Simulation summary

crystal & system & functional & remark & reaction energy (from the separated reactants to the adsorbed products, with the surface annealed) [eV] \\
\hline
bare Ru(0001) & reaction IiPr → C9H15N2* + H* (by C-H scission; IiPr = 1,3-diisopropylimidazol-2-ylidene), 1.01 nm² cell & rev-vdW-DF2//r2SCAN+rVV10 & not checked against measurements & -2.94 \\